AFQMC predicts that zinc-blende cadmium sulphide [#216] has a cohesive energy of 2.855 eV/atom. As measured, CdS (phase not stated) has a cohesive energy of 128 kcal/mol (atomization energy per formula unit).
LDA predicts that L12 PbPt3 has a lowest optical phonon at the zone centre (negative if imaginary) of 85.88 cm⁻¹.
PBEsol gives Al3Ga5N7Sb [#156] a volume of 12.8 Å³/atom.
HSE12s gives ZrTiS4 [P2/m] a theoretical band gap of 1.05 eV.